First-principles data

* GdRhGa in C2/m, #12: DFT (PBEsol) d_min(Rh–any atom) 2.496 Å